Computed values

At the HSE06 level, Al2CO in I-42d shows a volume of 11.1 Å³ per atom.
According to HSE06+BSE, cotunnite HfO2 in Pnma (-1% uniaxial strain along [010]) has a refractive index at 589 nm with excitons of 2.345. In the lab, unstrained HfO2 (phase not stated) shows a refractive index of 1.95 (infrared).
According to r²SCAN, chalcopyrite copper indium sulfide in I-42d has a lattice constant a of 5.521 Å, a lattice constant c of 11.13 Å, a density of 4.746 g/cm³ and a mean distance to the nearest neighbour of 2.356 Å. Experimentally, it has a = 5.517, c = 11.05 Å (tetragonal) and a density of 4.71 g/cm³ (chalcopyrite).
According to HISS, MoPt2 in Immm (-0.8% (100) biaxial strain) has a lowest optical phonon at the zone centre (negative if imaginary) of 119.7 cm⁻¹.
At the PBEsol level, Ag2In2Se3S in C2 shows a formation energy of -0.39 eV per atom.
At the PBEsol level, MnPd2Pb in Fm-3m (+2.4% (001) biaxial strain) shows a density of states within about 0.2 eV of the Fermi level of 0.524 states/eV per atom, a mean Fermi velocity of 5.813 10⁵ m/s, a spin polarisation near the Fermi level of -12.68 %, a largest spin moment on one atom of 4.030 μB and a mean in-plane stress, positive in tension of 0.857 GPa.
According to optPBE-vdW, cubic Laves phase LaCo2 has a density of states within about 0.2 eV of the Fermi level of 1.278 states/eV per atom, a spin polarisation near the Fermi level of -44.58 % and a largest spin moment on one atom of 0.662 μB.
At the HSE06 level, SrCaO2 in P4/mmm shows a theoretical band gap of 4.92 eV.